First-principles data

When Ti replacing Hf complexed with a F interstitial defect in monoclinic HfO2 (space group P2_1/c, #14) is calculated with HSE06 (remark: Ti_Hf–F_i can rearrange into a lower defect; F_i can rearrange into a lower defect), the binding energy (positive if they attract) (Ti_Hf(0) + F_i(-1) → Ti_Hf–F_i(-1)) is 0.19 eV, the binding energy (positive if they attract) (Ti_Hf(-1) + F_i(-1) → Ti_Hf–F_i(-2)) is -0.02 eV and the binding energy (positive if they attract) (Ti_Hf(-2) + F_i(-1) → Ti_Hf–F_i(-3)) is -0.14 eV.